First-principles data

SrAgAs in No. 194
functional: r2SCAN
net magnetization: 0.00 Bohr magnetons per atom

Y₇GaCr₈Te₈O₄₈ in No. 2, (011̄) surface plane
functional: r2SCAN+U
remark: may be polar
E_surf: 1.28 J/m²